Computed values

formula; symmetry; system; method; remark; E_surf [J m⁻²]
orthorhombic BaCrO₄; Pnma; (100)-oriented surface, 13.5 Å thick film; r2SCAN; -; 0.55
Hf2InN; R3m; (11-20) surface, 8.0 Å film; r2SCAN; -; 1.84
tetragonal AgZnVO₄; I-4; (100)-oriented surface, 10.1 Å thick film; HSE06; -; 0.44
rhombohedral NbMo₃; R-3m; (0001)-oriented surface, 3.7 Å thick film; PET-MAD-S 1.6 (machine-learned potential); -; 2.97
cubic TiFeIrGa; F-43m; (110)-oriented surface, 4.2 Å thick film; MACE-MPA-0 (machine-learned potential); -; 1.85
monoclinic LuNbO₄; C2/m; (001)-oriented surface, 20.2 Å thick film; MACE-MPA-0 (machine-learned potential); -; 1.05
monoclinic Zr₂NiCu; P2₁/m; (010)-oriented surface, 4.1 Å thick film; mBEEF; doubtful: it includes the strain energy of another functional's geometry; 1.72
Mg4VO5; I4/m; (001) surface, 8.5 Å film; SevenNet-l3i5 (machine-learned potential); not the ground state; 0.82